crystal  symmetry  system  functional  remark  result
wurtzite AlN with Nd on 16.7% of the cation sites  -  stress-free, one quasi-random Al40Nd8N48 cell  HSE06 on r²SCAN+rVV10 geometries  this method missed its lab check; 4f levels left out  computed band gap (counting any defect levels) 4.08 eV
H-covered AlN(0001)  -  reaction Al(CH3)3(g) + H* → Al(CH3)2* + CH4(g) (exchange with a surface group; the molecule's C atom bonds to the surface group's H atom, and the rest of the molecule stays on the surface) at a surface Al atom, H on three top atoms in four, 1.00 nm² cell  rev-vdW-DF2//r²SCAN+rVV10  not checked against measurements; other bonds change too  energy of reaction between isolated reactants and isolated products -1.75 eV; reaction energy to the adsorbed product state, referenced to the separated reactants, before desorption -1.86 eV; energy needed to release the adsorbed product into the gas phase 0.11 eV
uncharged 180° domain wall in an SnS-type monolayer of GeS  -  started on a row with an upper metal, two walls per 6 cells  DFT-PBEsol  not checked against measurements; the wall may be at a saddle, and functionals differ widely  domain wall energy (negative if stripe domains are favored) 60.88 meV/Å; ratio of the peak polar displacement between domain walls to that of the monodomain layer 0.89
low-density a-InGaZnO₄ (ρ = 5.24 g/cm³)  -  O atom (neighbours Ga at 1.83 Å (which has 4 O), Zn at 1.90 Å (3 O), In at 2.08 Å (6 O); 2.93 Å from the defect) at an O vacancy (charge 0; the missing O was bonded to 2 Ga and 2 Zn; nearest metals Ga at 1.5 Å, Ga at 1.6 Å, Zn at 2.5 Å, Zn at 3.3 Å and Zn at 3.6 Å)  DFT (r2SCAN)  not checked against measurements; a learned potential made the glass; with the core hole its sign may differ  initial-state O 1s core-level shift (CLS) from the mean O binding energy in the defect-free film -0.50 eV; change in the atom's initial-state O 1s binding energy on introducing the defect -0.40 eV
cubic copper  Fm-3m  interstitial C-C pair, 108-site cell, d(C–C) = 3.79 Å, 1 host neighbor in common, CN(C–Cu) = 6 for each  DFT (r2SCAN)  -  change in total relaxation volume on association of the two defects 0.1 Å3; largest displacement among the host lattice atoms 0.21 Å; Bader charge on C -0.95 e; nearest C–Cu separation 1.88 Å
one added water molecule (whole or as two hydroxyls) in amorphous In-Zn oxide (In:Zn = 2:1)  -  at a site beside a void where it rests at charge 0 as two hydroxyls, with O bonded to Zn at 1.94 Å, In at 2.24 Å, and O bonded to Zn at 2.10 Å, In at 2.21 Å, In at 2.25 Å  DFT (r2SCAN)  a learned potential made the glass; not checked against measurements, and a related check on crystals missed; one site in one model; includes a lasting rearrangement of the glass  E(2 OH) − E(intact molecule) -1.28 eV
elementary step SiHCH₃* → CH₃* + SiH* on Si-terminated IrSi(011) (b < a < c setting)  -  -  harmonic transition-state theory on RPBE//rev-vdW-DF2  -  base-10 logarithm of the forward reaction rate constant in s⁻¹ at 200 °C 3.5; base-10 logarithm of the forward reaction rate constant in s⁻¹ at 300 °C 5.1; base-10 logarithm of the forward reaction rate constant in s⁻¹ at 400 °C 6.2; log₁₀(k_−1/s⁻¹), reverse step, per site with θ = 1 for each reacting adsorbate, T = 300 °C 3.9
clean W(110)  -  reacted SiHMe3 (split into C3H9Si (on W) and H (on W)), θ = 0.88 nm⁻²  r²SCAN on r²SCAN+rVV10 geometries  other products may be lower  work function (WF) of the surface with the adsorbed species 4.11 eV